Compound  System  Method  Remark  Result
bare Si(100) surface, p(2×2) buckled-dimer reconstruction  reaction ZrCp(NMe2)3 → Zr(C5H5)(NMe2)2* + NMe2* (dissociative adsorption), 1.18 nm² supercell  RPBE//r2SCAN+rVV10  r2SCAN+rVV10 missed its lab check on barriers; crowded by its periodic images  transition-state energy above the adsorbed reactants 0.47 eV; relative energy of the TS (separated reactants = 0) -0.29 eV; reverse activation energy 0.63 eV
hydroxylated α-Al₂O₃(0001) surface bearing 15.3 bridging OH per nm²  reaction O-H* + TiBr4 → O-TiBr3* + HBr (first ligand exchange), 1.37 nm² supercell  RPBE//r2SCAN+rVV10  r2SCAN+rVV10 missed its lab check on barriers  energy barrier, largest rise from a minimum to a saddle point 1.03 eV; relative energy of the TS (separated reactants = 0) 1.29 eV; reverse energy barrier, maximum climb from a local minimum to a saddle point 0.87 eV; overall ΔE‡ including the desorption step (greatest rise from any state to any that follows it) 1.29 eV
(2×2)-reconstructed InP(100) surface with singly H-capped P dimers  etch step *PH + HCl(g) → Cl (on 2 In) + *PH-H (HCl splitting its H-Cl bond), 1.39 nm² surface cell  rev-vdW-DF2//r2SCAN+rVV10  not checked against measurements  ΔE‡ relative to the adsorbed state 0.58 eV; transition-state energy vs. reactants at infinite separation 0.22 eV; reverse activation energy 1.20 eV
SiO₂(101) (α-cristobalite) with a surface hydroxyl density of 4.9 nm⁻² in the form of single silanols  etch step (*O)3Si(OH) + HF(g) + NH3(g) → (*O)2SiF(OH) + *OH + NH3(g) (HF breaking the Si-O back bond, with NH3 as the proton's relay), 1.63 nm² surface cell  ωB97M-V//r2SCAN+rVV10 with a CCSD(T) cluster correction  r2SCAN+rVV10 missed its lab check on barriers; a barrierless path may exist; a higher saddle may lie on the way; other bonds change too; the saddle covers only a later part of the step  ΔE‡ relative to the adsorbed state 1.00 eV
β-ZrF₄(100) slab  ligand transfer F* + GaCl3 → Cl* + GaFCl2, which hands Cl to a top Zr atom (originally bonded to 6 F), 1.54 nm² surface cell  HSE06-D3(BJ)//r2SCAN+rVV10  r2SCAN+rVV10 missed its lab check on barriers; a higher saddle may lie on the way  ΔE‡ relative to the adsorbed state 0.53 eV; transition-state energy vs. reactants at infinite separation -0.69 eV; reverse activation barrier relative to the adsorbed products 0.12 eV; Ea,overall (largest rise from any state to a later one, incl. desorption) 1.82 eV
Ge(111), with one F on each top Ge atom  etch step (*Ge)GeF3 + HCl(g) → *GeH + GeClF3(g) (HCl breaking the last Ge-Ge back bond; once the site has reacted with 2 F2), 1.25 nm² cell  RPBE//r2SCAN+rVV10  r2SCAN+rVV10 missed its lab check on barriers; an adsorbed atom starts beneath the surface; other bonds change too  ΔE‡ relative to the adsorbed state 1.98 eV; transition-state energy vs. reactants at infinite separation 2.29 eV; reverse activation barrier relative to the adsorbed products 2.01 eV; Ea,overall (largest rise from any state to a later one, incl. desorption) 2.29 eV
bare monoclinic ZrO2(-111)  reaction Sn(NMe2)4 → Sn(NMe2)3* + NMe2* (dissociative adsorption), 1.33 nm² cell  RPBE//r2SCAN+rVV10  r2SCAN+rVV10 missed its lab check on barriers  transition-state energy above the adsorbed reactants 0.51 eV; relative energy of the TS (separated reactants = 0) 0.83 eV; reverse activation energy -0.02 eV; overall barrier height, max(Ej − Ei) over all states i and later states j 0.85 eV
β-Ga₂O₃(010), hydroxylated, terminal OH 5.8 nm⁻², bridging OH 5.8 nm⁻²  reaction O-InCl2* + H2O → O-InCl(OH)* + HCl (co-reactant's ligand exchange; following O-H* + InCl3 → O-InCl2* + HCl; the grafted In is bonded to one O and two OH of the surface), 1.37 nm² surface cell  r2SCAN+rVV10  this method missed its lab check on barriers; the barrier may be largely the molecule's release from another site  transition-state energy relative to the adsorbed state 1.09 eV; saddle-point energy relative to the separated reactants 0.18 eV; Ea,rev (from adsorbed products) 0.17 eV; Ea,overall incl. desorption (largest energy increase from any state to a later one) 1.29 eV
otherwise H-covered Si(110)  reaction GeCl3* + H* → GeCl2* + HCl(g) (elimination from an adsorbed fragment; the group's Cl leaves with the other site's H, and its Ge atom bonds to that site) at two bonded surface atoms (Ge-GeCl3 and Ge-H), 1.25 nm² cell  r2SCAN+rVV10  not checked against measurements; the saddle may be that of another motion  Ea 2.04 eV; activation barrier for the reverse reaction, starting from the adsorbed products 0.23 eV; overall ΔE‡ including the desorption step (greatest rise from any state to any that follows it) 2.06 eV
NH₂/NH-terminated β-Si₃N₄(0001) (6.0 NH₂/nm², 6.0 NH/nm²)  etch step (*N)2(*NH)SiBr + HF(g) → (*N)2SiBrF···*NH2 (HF adding across the Si-N back bond (to *NH)), 1.50 nm² surface cell  HSE06-D3(BJ)//r2SCAN+rVV10 with a CCSD(T) cluster correction  r2SCAN+rVV10 missed its lab check on barriers; a higher saddle may lie on the way  intrinsic activation barrier (referenced to the adsorbed reactants) 1.82 eV
ScF3(100) at its fivefold site  ligand transfer F* + In(CH3)3 → CH3* + InF(CH3)2, which hands CH3 to a top Sc atom (originally bonded to 5 F), 1.62 nm² cell  r2SCAN+rVV10  this method missed its lab check on barriers; no saddle was found; the product has a lower form  ΔE‡ relative to the adsorbed state 3.57 eV
a-SnO₂  reaction Sn-O + H2O → Sn-OH + H-O of one molecule with one Sn-O bond, one typical bond, r = 2.22 Å, θ(Sn–O–Sn) = 113°/139° to it, nearest neighbors of attacked Sn: 7 O, of leaving O: 3 Sn  PBE0-D3(BJ) on r2SCAN+rVV10 geometries  barely checked against measurements; a learned potential made the glass; other bonds change too; probably about 0.2 eV too low, to judge by coupled cluster on molecules; the search is unsure in glasses with a metal; the attacked bond doesn't fully break  reaction barrier measured from the molecule's most stable state beside the bond 1.36 eV